DFT results

[a calculation of effective masses (r2SCAN on HSE06's structure, without spin-orbit coupling)] Be3Ga4AlSi3BN12 (Pc): energy of the lowest opposite-spin conduction state above the conduction band minimum = 0.00 eV, vertical energy gap from the conduction band edge to the next band up = 0.76 eV, minimum VB1–VB2 splitting over states near the VBM = 0.00 eV, hole effective mass in the lightest direction = 0.86 mₑ, effective hole mass mh* along the direction of largest mass = 3.47 mₑ, splitting between the spin-up and spin-down valence band maxima = 0.00 eV
[r2SCAN] CeTh7O16 (Fm-3m) (remark: without LO-TO splitting): ω_max(Γ) = 596 1/cm
[r2SCAN+rVV10] Al3SbP2 (P-42_1m): mass per unit volume = 3.19 g cm⁻³, energy above the convex hull of competing phases = 49 meV/atom, atomisation energy per atom = 4.04 eV/atom
[r2SCAN] Th3PaAl8 (P6/mmm): formation energy from the elements = -0.42 eV/atom
[r2SCAN+rVV10] Rb(HNO3)2(NO3) (P1): modulus of rigidity = 5 GPa, elastic modulus (E) = 13 GPa
[r2SCAN] Ruddlesden-Popper barium orthostannate (I4/mmm), point defect O_i: binding energy Eb of one inserted O atom = -0.72 eV, relaxation volume of one O interstitial = 10.2 Å^3
[r2SCAN] PbMg2ZrO6(01-15) (R3): surface energy σ = 1.22 J m⁻²
[HSE06] Ba2MgCl6 (P-3): calculated smallest valence-to-conduction band separation at the same k-point = 6.85 eV
[HSE06] MgNiSiO4 (Imma): formation energy from the elements = -2.49 eV/atom
[r2SCAN] barium aluminum tantalate(110) (Fm-3m) (remark: may be polar): surface energy σ = 3.40 J m⁻²
[DD-r2SCANH with spin-orbit coupling] Mg15Te4Se11 (P-3m1): offset of the lowest direct gap above the band gap computed with DD-r²SCANH = 1.01 eV
[HSE06] magnesium pyroarsenate (C2): calculated bandgap energy = 5.52 eV
[r2SCAN] MnIr3Ga2(011) (Immm): E_vac − EF = 4.71 eV
[r2SCAN] bismuth vanadate (P3_221): formation energy from the elements = -2.08 eV/atom
[r2SCAN] Li2Zn5TiS8 (P-4): bulk modulus B0 = 58 GPa
[r2SCAN] xenotime yttrium phosphate: magnetization M = 0.00 Bohr magnetons per atom
[r2SCAN] La2Tl5Sn3 (Cmmm), (010) surface: E_vac − EF = 3.86 eV
[r2SCAN] Sc2CuAs (Pmmn): formation energy from the elements = -0.87 eV/atom
[r2SCAN] Pd9Zn3B (P-3m1), neutral point defect V_Zn: vacancy-induced change in total magnetic moment = 0.00 Bohr magnetons
[HSEsol] S3O8 (P1): calculated smallest valence-to-conduction band separation at the same k-point = 4.69 eV, mass per unit volume = 1.93 g cm⁻³, energy above the convex hull of competing phases = 33 meV/atom
[LDA] ScCu4P2 (P4_2/mnm): modulus of rigidity = 69 GPa, elastic modulus (E) = 181 GPa
[HSE06] LiCa5V3O9 (P1): max. atomic moment = 2.18 Bohr magnetons, spontaneous magnetization = 0.11 T, ferromagnetic stabilization energy relative to the lowest competing magnetic order = -47 meV per magnetic atom
[r2SCAN] KHf2Ta3N6 (P-6m2): weighted surface energy γ̄ (Wulff shape) = 1.12 J m⁻², Wulff area fraction of the main facet family = 57 %, flatness of the equilibrium crystal shape = 2.07, degree of elongation of the equilibrium particle shape = 1, Wadell sphericity of the Wulff polyhedron = 0.84, energy of formation for a particle 5 nanometres in size = -1.216 eV/atom
[r2SCAN] NaTi2O4 (Fd-3m): modulus of rigidity = 55 GPa, elastic modulus (E) = 146 GPa